Compound  Method  Remark  Result
AlGaN2 (000-1)/MgCu2 interface  r2SCAN  -  interface energy 1.40 J/m²
monoclinic Ni3Sn4 (001) deposited on hexagonal SrAs (10-10)  r2SCAN+rVV10  -  shortest distance across 2.43 Å; interface dipole 1.71 eV
TiSi2 (001) (Fddd) deposited on hexagonal Nb2GaC (0001)  r2SCAN+rVV10  -  work of separation 4.66 J/m²; shortest distance across 2.52 Å; contact potential -1.20 eV
HfO2 (110) (Pca21)/orthorhombic ThS2 (011) heterointerface  r2SCAN+rVV10 with HSE06 band edges  -  valence offset (film less substrate) -2.65 eV; conduction offset (film less substrate) 1.74 eV
trigonal La2O3 (0001)/rhombohedral KLaTe2 (10-14) heterointerface  r2SCAN+rVV10 with HSE06 band edges  -  valence offset (film less substrate) -2.03 eV; conduction offset (film less substrate) 1.29 eV
interface of ZnSeTe (18.75% Te) with SiGe (93.75% Ge) on a (110) GaAs substrate  HSE06+SOC  -  hole barrier from the first layer into the second -1.117 eV; computed first layer's gap 2.020 eV; computed second layer's gap 0.736 eV
Zn (0001) deposited on YB6 (111)  r2SCAN+rVV10  -  work of separation 1.04 J/m²; work of adhesion (at most twice the metal's surface energy) 1.04 J/m²; spacing 2.23 Å
crystalline HfV/a-Al2O3  r2SCAN  a learned potential made the glass  work function of the parted electrode 3.812 eV; unrelaxed work of separation 4.318 J/m²